Task: estimate the PET-MAD-S 1.6 (machine-learned potential) result for the (001) surface plane of ScNi₄As₂ (P4₂/mnm) (3.7 Å thick film).
Answer: surface energy 1.6 J/m²

Task: estimate the HSE06 result for the (110) surface plane of BaSrZnP₂ (Cmc2₁) (8.2 Å thick film).
Answer: surface energy 0.8 J/m²

Q: What does r2SCAN+D3(BJ)-ATM give for the (110) surface plane of PdAu₃Al (C2/m) (11.4 Å thick film) (remark: doubtful: it includes the strain energy of another functional's geometry)?
A: The surface energy is 1.4 J/m².

Task: estimate the LDA result for the (11-20) surface of VMoC (P3m1) (7.4 Å film) (remark: doubtful: it includes the strain energy of another functional's geometry).
Answer: surface energy 3.8 J/m²

Task: estimate the PBEsol result for the (100) surface plane of Ra₂TeF₂ (I4/mmm) (4.4 Å thick film).
Answer: surface energy 0.4 J/m²

Task: estimate the MACE-MPA-0+D3(BJ) (machine-learned potential) result for the (001) surface of CuIrS2 (C2/m) (12.2 Å film).
Answer: surface energy 1.0 J/m²

Task: estimate the r2SCAN result for the (010) surface of KTlCdSnTe4 (I222) (8.4 Å film).
Answer: surface energy 0.2 J/m²

Task: estimate the MS-B86bl result for the (11-20) surface plane of TiAuAl (P-6m2) (10.9 Å thick film) (remark: doubtful: it includes the strain energy of another functional's geometry).
Answer: surface energy 1.7 J/m²

Q: What does HSE06 give for the (001) surface of Co8Ga (I4/mmm) (7.0 Å film) (remark: doubtful: it includes the strain energy of another functional's geometry)?
A: The surface energy is 1.7 J/m².

Task: estimate the r2SCAN result for the (11-20) surface plane of GaB₂P₂Sb (P3m1) (9.0 Å thick film).
Answer: surface energy 0.8 J/m²

Q: What does PET-MAD-S 1.6 (machine-learned potential) give for the (100) surface plane of La₈AgSn₂ (C2/m) (9.4 Å thick film)?
A: The surface energy is 0.9 J/m².

Task: estimate the PBEsol result for the (110) surface plane of Sc₅ZrRh₄ (P4/mmm) (9.0 Å thick film).
Answer: surface energy 1.6 J/m²

Task: estimate the mBEEF result for the (010) surface of AuCu5 (Cmmm) (11.0 Å film) (remark: doubtful: it includes the strain energy of another functional's geometry).
Answer: surface energy 1.5 J/m²

Q: What does MACE-MPA-0 (machine-learned potential) give for the (11-20) surface of NaLaSe2 (R-3m) (13.0 Å film)?
A: The surface energy is 0.7 J/m².

Q: What does LDA give for the (110) surface plane of CoFe (Pm-3m) (7.9 Å thick film)?
A: The surface energy is 2.8 J/m².

Q: What does PBEsol give for the (10-10) surface plane of Ti₄Ru (R-3m) (6.4 Å thick film)?
A: The surface energy is 2.5 J/m².

Q: What does PET-OMAD-S (machine-learned potential) give for the (100) surface plane of Sc₂In₃GaN₆ (C2/m) (9.6 Å thick film)?
A: The surface energy is 1.8 J/m².

Q: What does LDA give for the (100) surface plane of MgSc₂Sn₂ (P4/mbm) (7.4 Å thick film) (remark: doubtful: it includes the strain energy of another functional's geometry)?
A: The surface energy is 1.3 J/m².

Q: What does vdW-DF2 give for the (110) surface of Mg4AgGa5 (P4/mmm) (4.2 Å film) (remark: doubtful: it includes the strain energy of another functional's geometry)?
A: The surface energy is 0.4 J/m².

Q: What does HSE06 give for the (001) surface plane of Pt₈Te (I4/mmm) (7.9 Å thick film) (remark: doubtful: it includes the strain energy of another functional's geometry)?
A: The surface energy is 1.6 J/m².

Task: estimate the HSE06 result for the (010) surface plane of ScBiS₂ (C2/c) (7.3 Å thick film) (remark: doubtful: it includes the strain energy of another functional's geometry).
Answer: surface energy 0.5 J/m²

Task: estimate the PBEsol result for the (11-20) surface of InGa4P2Sb3 (R3m) (8.4 Å film).
Answer: surface energy 0.5 J/m²

Task: estimate the PBEsol+D3(BJ) result for the (010) surface plane of In₂Ga₃P₂Sb₃ (Cm) (6.4 Å thick film) (remark: doubtful: it includes the strain energy of another functional's geometry).
Answer: surface energy 0.8 J/m²

Q: What does HSE06 give for the (101) surface of BaMgAsH (P4/nmm) (11.9 Å film)?
A: The surface energy is 0.7 J/m².

Q: What does BEEF-vdW give for the (010) surface plane of AuAgSn₂ (P2₁/m) (4.3 Å thick film) (remark: doubtful: it includes the strain energy of another functional's geometry)?
A: The surface energy is 0.5 J/m².

Q: What does LDA give for the (110) surface plane of Ca₂Ge₃O₈ (C2/m) (5.1 Å thick film) (remark: doubtful: it includes the strain energy of another functional's geometry)?
A: The surface energy is 1.2 J/m².

Q: What does r2SCAN+rVV10 give for the (11-20) surface of RbNbCl6 (R-3m) (4.8 Å film)?
A: The surface energy is 0.1 J/m².

Task: estimate the r2SCAN result for the (110) surface plane of Heusler ZrNi₂Ga (Fm-3m) (10.7 Å thick film).
Answer: surface energy 1.7 J/m²

Q: What does r2SCAN+D4 give for the (100) surface plane of Hg₅Se₃Te₂ (Imm2) (8.9 Å thick film) (remark: doubtful: the cells may differ in a second way, such as a distortion that only some of them made, so their differences needn't come from the stated change)?
A: The surface energy is 0.2 J/m².

Q: What does r2SCAN give for the (010) surface of Ca2AlNbO6 (P21/c) (5.4 Å film)?
A: The surface energy is 1.3 J/m².

Task: estimate the r2SCAN+SOC result for the (110) surface plane of CoNi₅ (P4/mmm) (5.2 Å thick film) (remark: doubtful: it includes the strain energy of another functional's geometry).
Answer: surface energy 2.6 J/m²

Q: What does r2SCAN+SOC give for the (010) surface plane of Ir₂Rh₃ (P2₁/m) (5.7 Å thick film) (remark: doubtful: it includes the strain energy of another functional's geometry)?
A: The surface energy is 2.8 J/m².